Simulation summary

With r²SCAN, we obtain for Al4C2SeS (space group I-4) an ordinary refractive index of 2.538 and a refractive index for light polarized along the c axis of 2.466.